First-principles data

Q: What does r2SCAN with core polarisation give for the negatively charged NV center in diamond at a strain of (−1.5%, +1.5%, 0%) and a ¹³C abundance of 3.55%?
A: The contact coupling a of ¹³C at C1 is 152 MHz.